Simulation summary

| Crystal | Symmetry | Case | Functional | Remark | Formation energy [eV] |
|---|---|---|---|---|---|
| Co1 Mg2 O6 W1 | R3, No. 146 | V<sub>W</sub><sup>×</sup>, 40-atom supercell, referenced to the pure elements | r2SCAN | - | 9.30 |
| HfZrSe3Te | C2/m | neutral Zr-on-Hf antisite, 36-atom cell, from the pure elements | MACE-MPA-0+D3(BJ) (machine-learned potential) | - | 0.03 |
| B8N3P4As | Pmm2 | neutral B-on-As antisite, 64-atom cell, from the pure elements | PBEsol | - | -0.07 |
| Al1 Ga3 Mg2 O8 | C2/m, No. 12 | V<sub>Mg</sub><sup>×</sup>, 28-atom supercell, referenced to the pure elements | r2SCAN+rVV10 | - | 9.50 |
| Al1 As2 Ga3 Sb2 | C2, No. 5 | V<sub>As</sub><sup>×</sup> (next to 2 Al and 2 Ga), 48-atom supercell, referenced to the pure elements | PET-OMAD-S (machine-learned potential) | - | 2.94 |
| Ga1 Rh8 Y3 | Cm, No. 8 | V<sub>Rh</sub><sup>×</sup> (site 1 of 4), 36-atom supercell, referenced to the pure elements | PBEsol | - | 1.39 |
| PtNi3 | I4/mmm | neutral Pt vacancy, 32-atom cell, Ni-rich | r2SCAN | - | 1.75 |
| B6 N5 P1 | Pmm2, No. 25 | V<sub>P</sub><sup>×</sup>, 48-atom supercell, referenced to the pure elements | PBEsol | - | 0.66 |
| Al2 Co2 Ni3 | C2/m, No. 12 | V<sub>Ni</sub><sup>×</sup> (next to 4 Al, 5 Co and 3 Ni), 28-atom supercell, referenced to the pure elements | HSE06 | doubtful: it includes the strain energy of another functional's geometry | 1.49 |
| Ge8 S1 Se7 | Cm, No. 8 | Ge<sub>Se</sub><sup>×</sup> (site 3 of 5), 32-atom supercell, referenced to the pure elements | rVV10 | - | 2.05 |
| Ba2 La1 O6 Zr1 | C2/m, No. 12 | La<sub>Ba</sub><sup>×</sup>, 30-atom supercell, referenced to the pure elements | MACE-MPA-0 (machine-learned potential) | - | -4.32 |
| ZrPd2Sb | P63/mmc | neutral Zr vacancy, 32-atom cell, from the pure elements | rev-vdW-DF2 | doubtful: it includes the strain energy of another functional's geometry | 2.89 |
| FePt4Ni3 | I4/mmm | neutral Pt-on-Fe antisite, 32-atom cell, from the pure elements | PBEsol | - | 0.79 |
| Ge1 Si3 Sn4 | R3m, No. 160 | V<sub>Si</sub><sup>×</sup> (next to 4 Si), 32-atom supercell, referenced to the pure elements | PBEsol | - | 1.49 |
| Cd3 Hg2 Te6 Zn1 | Pm, No. 6 | Te<sub>i</sub><sup>×</sup>, 24-atom supercell, referenced to the pure elements | PET-OMAD-S (machine-learned potential) | doubtful: the cell, or its vacuum, may be too small for this result | 1.23 |
| Sr2PdPt3Sb4 | P-4m2 | neutral Sb-on-Sr antisite, 30-atom cell, from the pure elements | r2SCAN | - | 3.07 |
| La3 Pt1 Rh2 Sn3 | P31m, No. 157 | Pt<sub>Rh</sub><sup>×</sup>, 27-atom supercell, referenced to the pure elements | AM05 | doubtful: it includes the strain energy of another functional's geometry | -0.81 |
| As2 Ga3 In1 Sb2 | Cmm2, No. 35 | In<sub>Ga</sub><sup>×</sup> (site 2 of 2), 32-atom supercell, referenced to the pure elements | HSE06 | doubtful: it includes the strain energy of another functional's geometry | 0.15 |
| As1 Ba2 F2 Sb1 Zn2 | P4mm, No. 99 | V<sub>Zn</sub><sup>×</sup>, 32-atom supercell, referenced to the pure elements | r2SCAN | doubtful | 1.29 |
| In2GaP2As | I-4m2 | neutral Li interstitial, 30-atom cell, from the pure elements | PET-MAD-S 1.6 (machine-learned potential) | - | -0.70 |
| KCuHfS3 | Cmcm | neutral Hf-on-Cu antisite, 36-atom cell, from the pure elements | HSE06 | doubtful: it includes the strain energy of another functional's geometry | 1.16 |
| Fe2 Nb1 Pd1 | P4/mmm, No. 123 | Nb<sub>Fe</sub><sup>×</sup>, 32-atom supercell, referenced to the pure elements | r2SCAN | - | 0.36 |
| Ge5 Si7 | P2, No. 3 | V<sub>Ge</sub><sup>×</sup> (site 3 of 3), Ge-rich limit, 48-atom supercell | PBEsol | - | 3.30 |
| Al2 La5 Ru3 | I2<sub>1</sub>3, No. 199 | V<sub>Al</sub><sup>×</sup>, 40-atom supercell, referenced to the pure elements | TM | doubtful: it includes the strain energy of another functional's geometry | 2.07 |
| Al3 Ru4 Ti1 | I4/mmm, No. 139 | V<sub>Al</sub><sup>×</sup> (site 2 of 2), 32-atom supercell, referenced to the pure elements | PET-MAD-S 1.6 (machine-learned potential) | - | 4.58 |
| Se4 Sn1 Zr1 | - | V<sub>Se</sub><sup>×</sup> (site 1 of 3) in a sheet, 36-atom supercell, referenced to the pure elements | HSE06 | doubtful: it includes the strain energy of another functional's geometry | 3.18 |
| Al1 In7 Sb8 | Amm2, No. 38 | Al<sub>Sb</sub><sup>×</sup> (site 4 of 4), 32-atom supercell, referenced to the pure elements | r2SCAN | - | 2.05 |
| double perovskite Ca<sub>2</sub>FeOsO<sub>6</sub> | P2<sub>1</sub>/c, No. 14 | Os<sub>Fe</sub><sup>×</sup>, 40-atom supercell, referenced to the pure elements | PBEsol | doubtful: the cells may be in different spin or electronic states, so their differences needn't come from the stated change | 2.10 |
| Cu5 Pd1 Zn6 | Cmmm, No. 65 | C<sub>i</sub><sup>×</sup>, 36-atom supercell, referenced to the pure elements | HSE06 | doubtful: it includes the strain energy of another functional's geometry | 3.37 |
| Rh1 Si2 | Cmce, No. 64 | Si<sub>i</sub><sup>×</sup>, Si-rich limit, 48-atom supercell | MACE-MPA-0 (machine-learned potential) | - | 1.35 |
| Cr3 Hf2 Mn1 | R-3m, No. 166 | V<sub>Cr</sub><sup>×</sup>, 24-atom supercell, referenced to the pure elements | PBEsol | - | 3.33 |
| PtPd3Au2 | P4/mmm | neutral Au vacancy, 24-atom cell, from the pure elements | r2SCAN | - | 1.28 |